Computed values

Boltzmann equation in r2SCAN+U gives KNiO₂ [P1̄] (temperature: 300) a mean relative phonon linewidth at room temperature (BTE, r2SCAN+U) of 1.70 % and a wave-like tunneling fraction of the lattice thermal conductivity at room temperature from the Boltzmann transport equation with r2SCAN+U of 16.00 %.

r2SCAN gives La₂Lu₅Pd₄ [I4/mmm] an elastic shear modulus of 30 GPa and a modulus of elasticity of 77 GPa.